Computed values

crystal & symmetry & expt. & functional & Debye temperature from elastic constants [K] \\
\hline
Ca2Li2SeTeF2 & P4mm & - & HSE06 & 339.9 \\
YCoGa$_{2}$ & Cmcm & - & PBEsol & 305.6 \\
Ag2MgSiTe4 & I-42m, #121 & - & PBEsol & 173.8 \\
AgCdScSe3 & Cm & - & PBEsol & 144.9 \\
SrPtAuIn & R3m & - & PBEsol & 186.4 \\
Ti$_{2}$NbIr & Ama2 & - & PBEsol & 344.4 \\
K$_{2}$GeH$_{6}$ & P-3m1 & - & PBEsol & 356.8 \\
Ba$_{4}$CuPdO$_{6}$ & C2/m & - & PBEsol & 331.8 \\
Rb$_{4}$HI$_{2}$Cl & Cmmm & - & MACE-MPA-0 (machine-learned potential) & 126.5 \\
lanthanum hafnate (La$_{2}$Hf$_{2}$O$_{7}$) & C2/m & - & r²SCAN & 257.4 \\
SrLa$_{2}$HfO$_{6}$ & R3 & - & HISS & 376.1 \\
Sr$_{3}$TaN$_{3}$ & Cmcm & - & PBEsol & 314.6 \\
K3Ag3P2 & R-3m & - & PBEsol & 196.8 \\
gadolinium pyrosilicate (Gd$_{2}$Si$_{2}$O$_{7}$) & C2/m & - & PBEsol & 436.3 \\
CdTiBr6 & R-3 & - & PBEsol & 189.1 \\
HfRu$_{2}$In & P4/mmm & - & PBEsol & 350.9 \\
Ba$_{3}$SiSeS$_{3}$O & R3m & - & MACE-MPA-0 (machine-learned potential) & 224.2 \\
ordered AgI$_{0.5}$Cl$_{0.5}$ & P4/mmm & - & PBEsol & 157.4 \\
LiYTe$_{2}$ & P4/mmm & - & vdW-DF-cx & 248.9 \\
HfTi2Os3Al6 & Imm2 & - & PBEsol & 313.1 \\
ordered CdSe$_{0.25}$S$_{0.5}$Te$_{0.25}$ & Cm & - & PET-OMat-S (machine-learned potential) & 184.3 \\
germanium dioxide (GeO$_{2}$) & Pna2$_{1}$ & GeO2 (tetragonal, P42/mnm): Debye temperature 870 K & PBEsol & 299.4 \\
Ca$_{2}$AuMg & P4/mmm & - & PBEsol & 217.0 \\
Ti$_{2}$PtIn & P4/mmm & - & PBEsol & 294.0 \\
NiCuPb$_{2}$ & P-3m1 & - & PBEsol & 214.7 \\
ordered Sc$_{0.4}$Ga$_{0.4}$In$_{0.2}$N & Immm & - & SevenNet-0 (machine-learned potential) & 587.6 \\
NiAuIn & Imma & - & PBEsol & 266.5 \\
Li2Ba2BiAs & P-6m2 & - & PBEsol & 229.3 \\
WNbZrSnS8 & P-1 & - & PBEsol & 284.7 \\
InAlBP$_{3}$ & Cm & - & PET-MAD-S 1.6 (machine-learned potential) & 492.1 \\
RuPdZn2 & Fm-3m & - & PBEsol & 381.1 \\
ZrIr2Pt & P4/mmm & - & HSE06 & 418.1 \\